First-principles data

crystal; system; functional; remark; Arrhenius activation energy of molecular desorption (250 °C) [eV]; log10 of the rate constant of molecular desorption in s⁻¹ (150 °C); log10 of the rate constant of molecular desorption in s⁻¹ (250 °C); log10 of the rate constant of molecular desorption in s⁻¹ (350 °C)
amorphous Al2O3 surface with an OH density of 7.2 nm⁻²; "bis(ethylcyclopentadienyl)ruthenium adsorbed on a full inhibitor layer of bis(dimethylamino)dimethylsilane (bound by SiMe2(NMe2)2 + H* → SiC4H12N* + C2H7N; 1.8 per nm²), less one molecule per cell,, simulation cell cross-section 1.11 nm²"; transition-state theory on optB88-vdW//r²SCAN+rVV10; "not checked against measurements; one patch of a glass that a learned potential made; the slab has a lower form; with estimated vibrations"; 1.32; 2.5; 5.5; 7.5
Mo(110) (clean surface); "HfCl4 adsorbed on a full inhibitor layer of 3-hexyne (bound by hexyne → C6H9* + ½ H2; 3.3 per nm²), less one molecule per cell,, simulation cell cross-section 1.54 nm²"; transition-state theory on optB88-vdW//r²SCAN+rVV10; "not checked against measurements; it binds more strongly between the inhibitors; with estimated vibrations"; 0.53; 10.1; 11.3; 12.1